1. gaseous W(CO)5(PMe3), name: pentacarbonyl(trimethylphosphine)tungsten: ωB97X-D3(BJ) Hirshfeld charge of the tungsten atom -0.05 e, minimum Hirshfeld fragment charge of one carbonyl ligand -0.07 e, most positive Hirshfeld charge on a single CO ligand -0.04 e, Hirshfeld group charge on the Me3P ligand 0.27 e